{"compound": "Sc4AgNi2Mg", "space_group": "R-3m", "method": "BEEF-vdW", "volume per atom [A^3/atom]": 19}
{"compound": "Nb2Ti4Ta3", "space_group": "P-3m1", "system": "on the lattice of Nb2Ti4Mo3", "method": "MS-PBEl", "electronic density of states near the Fermi level (within about 0.2 eV) [states/eV per atom]": 1.582}
{"compound": "La4SiGeBr4", "space_group": "P2/m, No. 10", "system": "under +2.4% shear between [100] and [010]", "method": "EV93", "calculated direct gap Eg,dir [eV]": 0.518}
{"compound": "ReSTe", "space_group": "F-43m, No. 216", "method": "PBEsol", "Hill shear modulus [GPa]": 46.51, "Young's modulus (Voigt–Reuss–Hill average) [GPa]": 117.2, "c11 [GPa]": 134.7, "c12 [GPa]": 54.32, "c44 [GPa]": 51.28, "Poisson's ratio (Voigt–Reuss–Hill average)": 0.259}